- NaCl-type CdS, +0.5% biaxial strain in the (110) plane: PBEsol strain energy per atom 0.292 meV per atom, mean in-plane normal stress in the tension-positive convention 0.690 GPa
- trigonal GeSi2 (P-3m1), +0.5% biaxial strain in the (0001) plane: GFN1-xTB (tight binding) strain energy per atom 0.582 meV per atom, mean in-plane normal stress in the tension-positive convention 0.814 GPa
- hexagonal TlCoCl3 (P6_3/mmc), -2.4% biaxial strain in the (10-10) plane: PET-OMat-S (machine-learned potential) strain energy per atom 3.858 meV per atom, mean in-plane normal stress in the tension-positive convention -1.092 GPa
- orthorhombic ordered Ga0.5Al0.5P0.25As0.75 (Fmm2), -0.75% biaxial strain in the (001) plane: r2SCAN+D4 strain energy per atom 1.007 meV per atom, mean in-plane normal stress in the tension-positive convention -0.989 GPa
- rhombohedral B4PAsSb2 (R3m), +0.5% uniaxial strain along [11-20]: r²SCAN strain energy per atom 0.310 meV per atom, uniaxial stress σ (positive in tension) 1.283 GPa
- Cd2Zn3S2Se3 (Imm2), +1.5% biaxial strain in the (001) plane, other dimensions held: LDA strain energy per atom 4.531 meV per atom, mean in-plane normal stress in the tension-positive convention 2.069 GPa
- D022 VNi3 (I4/mmm), +0.75% biaxial strain in the (001) plane: PET-OMAD-S (machine-learned potential) strain energy per atom 1.136 meV per atom, mean in-plane normal stress in the tension-positive convention 2.245 GPa
- tetragonal ordered Ge0.25Si0.75 (P-4m2), +4.5% shear strain between [100] and [001]: PET-OMat-S (machine-learned potential) strain energy per atom 9.441 meV per atom, shear stress τ 3.126 GPa
- brownmillerite Ba2In2O5, +2.4% uniaxial strain along [100]: PET-MAD-S 1.6 (machine-learned potential) strain energy per atom 2.712 meV per atom, uniaxial stress σ (positive in tension) 2.109 GPa
- SC16 GaAs, +3% uniaxial strain along [001], other dimensions held: r2SCAN50 strain energy per atom 9.515 meV per atom, uniaxial stress σ (positive in tension) 4.772 GPa
- monoclinic ordered AuGaTe1.5Se0.5 (C2), -2.4% biaxial strain in the (001) plane: PBEsol strain energy per atom 7.693 meV per atom, mean in-plane normal stress in the tension-positive convention -1.825 GPa
- tetragonal ordered Mg0.5Zn0.5Se (P-4m2), +1.5% shear strain between [100] and [001]: PBEsol strain energy per atom 0.452 meV per atom, shear stress τ 0.396 GPa
- hexagonal Ti6SeO5 (P-62m), +2% biaxial strain in the (10-10) plane: r²SCAN strain energy per atom 11.52 meV per atom, mean in-plane normal stress in the tension-positive convention 8.268 GPa
- c-BP, -2.4% biaxial strain in the (111) plane: SOGGA strain energy per atom 20.23 meV per atom, mean in-plane normal stress in the tension-positive convention -12.16 GPa
- monoclinic Ca2Sn3O8 (C2/m), -2% uniaxial strain along [010]: optB88-vdW strain energy per atom 2.927 meV per atom, uniaxial stress σ (positive in tension) -3.277 GPa
- MgGeN2 (R-3m), -1% uniaxial strain along [11-20]: PBEsol strain energy per atom 1.212 meV per atom, uniaxial stress σ (positive in tension) -4.200 GPa
- L12 VPt3, +3% uniaxial strain along [001], other dimensions held: CHGNet 0.3.0 (machine-learned potential) strain energy per atom 8.878 meV per atom, uniaxial stress σ (positive in tension) 7.149 GPa
- trigonal AcHgO6I (P312), +1.5% biaxial strain in the (0001) plane: r2SCAN+D3(BJ) strain energy per atom 4.616 meV per atom, mean in-plane normal stress in the tension-positive convention 3.162 GPa
- tetragonal Mg3BN3 (P4/mmm), +1.6% biaxial strain in the (001) plane, other dimensions held: MS0 strain energy per atom 4.471 meV per atom, mean in-plane normal stress in the tension-positive convention 4.613 GPa
- trigonal CoCuIn3 (P3m1), +1% biaxial strain in the (11-20) plane: SevenNet-0 (machine-learned potential) strain energy per atom 1.116 meV per atom, mean in-plane normal stress in the tension-positive convention 0.927 GPa
- trigonal ordered Cd0.5Hg0.5S (P3m1), +1.2% biaxial strain in the (0001) plane: PET-OMat-S (machine-learned potential) strain energy per atom 2.098 meV per atom, mean in-plane normal stress in the tension-positive convention 1.047 GPa
- tetragonal HgTe (P4_2/mnm), +0.5% biaxial strain in the (001) plane: r2SCAN+rVV10 strain energy per atom 0.258 meV per atom, mean in-plane normal stress in the tension-positive convention 0.237 GPa
- tetragonal Rb2GeF4Br2 (I4/mmm), +2.25% biaxial strain in the (100) plane: r2SCAN+rVV10 strain energy per atom 2.885 meV per atom, mean in-plane normal stress in the tension-positive convention 0.812 GPa
- monoclinic PbCdSn2Se4 (P2/m), -0.75% uniaxial strain along [100]: PBEsol strain energy per atom 0.221 meV per atom, uniaxial stress σ (positive in tension) -0.363 GPa
- triclinic In2Si2S3O3 (P1), -2% uniaxial strain along [001]: r²SCAN strain energy per atom 2.086 meV per atom, uniaxial stress σ (positive in tension) -1.947 GPa
- hexagonal diamond Si (P63/mmc), +2% biaxial strain in the (11-20) plane: PBEsol strain energy per atom 10.43 meV per atom, mean in-plane normal stress in the tension-positive convention 4.072 GPa
- monoclinic Ta4NbW (C2/m), +1.6% biaxial strain in the (010) plane, other dimensions held: PET-OMAD-S (machine-learned potential) strain energy per atom 10.20 meV per atom, mean in-plane normal stress in the tension-positive convention 5.774 GPa
- tetragonal ordered Mg0.5Cd0.5Se (P-4m2), -1.2% biaxial strain in the (001) plane: MACE-MPA-0 (machine-learned potential) strain energy per atom 1.102 meV per atom, mean in-plane normal stress in the tension-positive convention -0.520 GPa
- monoclinic WTlOBr4 (C2/m), +1.6% biaxial strain in the (100) plane: r2SCAN+rVV10 (remark: doubtful: two programs disagree under rVV10) strain energy per atom 6.006 meV per atom
- trigonal BaSrSeSO8 (P3m1), +1% biaxial strain in the (10-10) plane, other dimensions held: PBEsol strain energy per atom 1.161 meV per atom, mean in-plane normal stress in the tension-positive convention 1.031 GPa
- tetragonal La2Zn2AsSbO2 (P4mm), +1.6% biaxial strain in the (001) plane: PBEsol strain energy per atom 4.483 meV per atom, mean in-plane normal stress in the tension-positive convention 2.222 GPa
- triclinic Sr4ZrPb3O12 (P-1), +1.6% biaxial strain in the (010) plane: r²SCAN strain energy per atom 5.094 meV per atom, mean in-plane normal stress in the tension-positive convention 3.445 GPa